Y2Cu2O5(010) surface [C2/m], 5.8 Å film | r2SCAN+rVV10+SOC | ionization potential (IP): 4.34 eV
BeCdHgTe3(010) surface [Cm], 8.7 Å film | PBEsol | ionization potential (IP): 5.15 eV
BiSF [P3m1], nanosheet, 2 layers | HSE06+D3 (remark: doubtful) | ionization potential (IP): 7.59 eV
Ca4BiTe2I(100) surface [I4/mmm], 15.8 Å film | LDA | ionization potential (IP): 4.38 eV
Cu2ZrF8(101) surface [I422], 14.1 Å film | PBEsol | ionization potential (IP): 8.19 eV
YInO3 [Pnma], (001) surface, 10.9 Å film | r2SCAN | ionization potential (IP): 5.85 eV
SrHOI(010) surface [Pnma], 6.3 Å film | HSE06 | ionization potential (IP): 5.92 eV
Ag2GeSSe2(100) surface [Cmc21], 6.1 Å film | r2SCAN | ionization potential (IP): 5.69 eV
Sr2CN2F2(11-20) surface [P-3m1], 6.0 Å film | HSE06 | ionization potential (IP): 4.46 eV
AlBN2(010) surface [Pc], 5.6 Å film | r2SCAN+rVV10 | ionization potential (IP): 5.25 eV
CsIrS2(11-20) surface [P63/mmc], 9.4 Å film | PBEsol | ionization potential (IP): 3.02 eV
Sr2CrN3(001) surface [P-1], 6.0 Å film | TASK | ionization potential (IP): 2.72 eV
LiCrGe2O6 [C2/c], (001) surface, 5.1 Å film | PBEsol | ionization potential (IP): 5.54 eV
ZnInAsTe(11-20) surface [R3m], 10.7 Å film | PBEsol | ionization potential (IP): 5.02 eV
ZnPbF6 [R-3], (11-20) surface, 13.1 Å film | HISS+SOC | ionization potential (IP): 11.57 eV
rock salt gallium nitride(110) surface, 13.4 Å film | EV93 | ionization potential (IP): 4.14 eV; vs experiment: GaN (P63mc): ionisation energy = 7.5 eV (p-type; sum of electron affinity and band gap)
LiAgC2(11-20) surface [P-6m2], 5.6 Å film | HSE06 | ionization potential (IP): 6.58 eV
Sr3SeTe2(001) surface [Immm], 20.6 Å film | HSE06 | ionization potential (IP): 4.75 eV
CdZn2Te3(010) surface [Imm2], 13.2 Å film | r2SCAN+D4 | ionization potential (IP): 5.44 eV
SrScSb(100) surface [P4/nmm], 4.5 Å film | HSE06 | ionization potential (IP): 2.92 eV
YZnAsO(11-20) surface [R-3m], 3.9 Å film | HISS | ionization potential (IP): 5.26 eV
Sc4CSn2(001) surface [I4/mmm], 14.8 Å film | r2SCAN+D3(BJ)-ATM | ionization potential (IP): 3.70 eV
FeBi2SnO6(010) surface [P21/c], 6.0 Å film | HSE12s | ionization potential (IP): 5.92 eV
InAl3As3Sb(010) surface [Cm], 8.3 Å film | HISS | ionization potential (IP): 5.86 eV